formula, space group, method, wavenumber of the highest-lying longitudinal polar phonon [cm^-1]
orthorhombic Ca5Te3O14, "Cmce, No. 64", r2SCAN meta-GGA, 806
BeP2N4, R-3, r2SCAN meta-GGA, 1244
tetragonal Al2SeS2, "I4_1md, No. 109", r2SCAN and r2SCAN+rVV10, 528
triclinic Bi2B8O15, "P-1, No. 2", r2SCAN meta-GGA, 1558
tetragonal Ca4MnO5, "I4/m, No. 87", r2SCAN+U and HSE06, 581
trigonal Ca3ZnGe5O14, "P321, No. 150", r2SCAN meta-GGA, 870
Mg3HgS4, Pmn21, r2SCAN meta-GGA, 413
MgSnP2, I-42d, r2SCAN meta-GGA, 388
monoclinic Ca(NH2)2, "P2_1/c, No. 14", r2SCAN meta-GGA, 3485
triclinic CaNbF6, "P-1, No. 2", r2SCAN and HSE06, 656
tetragonal Ba4OF6, "P4_2/nmc, No. 137", r2SCAN meta-GGA, 401
tetragonal NiGaCrO4, "P4_122, No. 91", r2SCAN+U and HSE06, 743